Formula & Symmetry & System & Theory & Magnetic moment [μB per atom] \\
\hline
Ti4CrN4 & I4/m, No. 87 & - & DFT-r2SCAN & 0.14 \\
BaSrCrSnO6 & F-43m, No. 216 & - & LDA+U & 0.20 \\
Tl2MnSiS4 & I-42m, No. 121 & on the lattice of Tl2MnSiSe4 & HISS & 0.00 \\
rutile VO2 & P42/mnm & +2.4% uniaxial strain along [110], other dimensions held & DFT-r2SCAN & 0.33 \\